Simulation summary

PET-MAD-S 1.6 (machine-learned potential) gives a (11-20) slab of Ag3Cu2Al2 (R3m, no. 160) (t_film = 7.0 Å) a surface energy of 1.15 J/m2.
HSE12 predicts that the (100) surface of YTiGe (I4/mmm) (6.0 Å film) (remark: doubtful: it includes the strain energy of another functional's geometry) has a surface energy of 1.73 J/m2.
r2SCAN+SOC predicts that a (100) slab of Zr2ZnAl (I4/mmm, no. 139) (t_film = 6.4 Å) has a surface energy of 1.66 J/m2.
r2SCAN predicts that a (110) slab of WAu (Pm-3m, no. 221) (t_film = 9.0 Å) has a surface energy of 0.58 J/m2.
LDA gives a (10-10) slab of Ta2Ni3Al (P6_3/mmc, no. 194) (t_film = 8.4 Å) (remark: doubtful: it includes the strain energy of another functional's geometry) a surface energy of 3.30 J/m2.
r2SCAN+SOC gives a (010) slab of Ba5ZnIn2 (Pbam, no. 55) (t_film = 7.1 Å) (remark: doubtful: it includes the strain energy of another functional's geometry) a surface energy of 0.34 J/m2.
vdW-DF3-opt1 gives a (0001) slab of Rh2Al3 (P-3m1, no. 164) (t_film = 10.2 Å) (remark: doubtful: it includes the strain energy of another functional's geometry) a surface energy of 1.66 J/m2.
PET-OMAD-S (machine-learned potential) predicts that a (110) slab of YAgCu (I4mm, no. 107) (t_film = 12.5 Å) has a surface energy of 0.99 J/m2.
PET-OMat-S (machine-learned potential) predicts that a (101) slab of V3Mo2Pd (P4/mmm, no. 123) (t_film = 8.7 Å) has a surface energy of 2.47 J/m2.
HSE06 predicts that the (110) surface of TiTaNiAu (P4mm) (6.7 Å film) (remark: doubtful: it includes the strain energy of another functional's geometry) has a surface energy of 2.16 J/m2.
HSE06 gives the (100) surface of In3Al2Sb5 (I-4m2) (4.5 Å film) a surface energy of 0.41 J/m2.
r2SCAN gives a (010) slab of Pb5SnS6 (C2/m, no. 12) (t_film = 6.2 Å) a surface energy of 0.60 J/m2.
SevenNet-l3i5 (machine-learned potential) gives the (001) surface of Ba4PdAu (C2/c) (9.5 Å film) a surface energy of 0.12 J/m2.
PET-OMat-S (machine-learned potential) gives the (001) surface of YAgSe2 (P212121) (6.8 Å film) a surface energy of 0.32 J/m2.
MACE-MPA-0 (machine-learned potential) gives a (10-10) slab of Hf3Ir2RhAl3 (P-62m, no. 189) (t_film = 12.4 Å) a surface energy of 1.97 J/m2.
r2SCAN+rVV10 predicts that a (0001) slab of Bi3Se3O (P6_3/m, no. 176) (t_film = 6.0 Å) has a surface energy of 0.35 J/m2.